Within HSE06, Y4Rh2Co2BC (I4/mmm) is found to have a calculated VBM–CBM gap of 0.00 eV.